We ran G0W0@ωB97X-D3(BJ)//ωB97X-D3(BJ) on gaseous Al(MeCp)Me2 (name: dimethyl(methylcyclopentadienyl)aluminium) (remark: not checked against measurements) and found that its ionisation energy of occupied level 20, counted from the highest, degenerate levels grouped is 27.4 eV.